Calculations on KNaLaTaO5 (P4/nmm) with DFT-r2SCAN yield a second-order elastic constant C11 of 177 GPa, a second-order elastic constant C12 of 39.6 GPa, a second-order elastic constant C13 of 45.8 GPa, a second-order elastic constant C33 of 113 GPa, a second-order elastic constant C44 of 31.3 GPa and a second-order elastic constant C66 of 29.1 GPa.
Calculations on C30H36Cl4Mn2N6 (P-1) with r²SCAN+rVV10 yield a Weiss temperature of -0.35 K.
With DFT-r2SCAN, we obtain for Pd4InSn (C2/m) an ε_2 at 0.5 eV excluding the intraband (Drude) term of 35, an ε_2 at 0.75 eV excluding the intraband (Drude) term of 17, an ε_2 at 1 eV excluding the intraband (Drude) term of 8.8, an ε_2 at 1.25 eV excluding the intraband (Drude) term of 6.5, an ε_2 at 1.5 eV excluding the intraband (Drude) term of 7.3 and an ε_2 at 2 eV excluding the intraband (Drude) term of 8.5.
Calculations on Hf2IrSi2 (Immm, No. 71) with DFT-r2SCAN yield a ΔH_f of -1.00 eV/atom.